First-principles data

1. non-crystalline InGaZnO4, Zn atom (bonded to 3 O and 1 H; to 4 O without the defect; 1.73 Å from the defect) at interstitial H (charge -1; as H on metal; nearest metals Zn at 1.7 Å, Zn at 1.7 Å, Ga at 2.2 Å, In at 2.8 Å and In at 3.0 Å): HSE06 on r²SCAN geometries (remark: such values missed their lab check; a learned potential made the glass; usually not the lowest form at this charge) electric quadrupole interaction constant C_Q(⁶⁷Zn) 16.7 MHz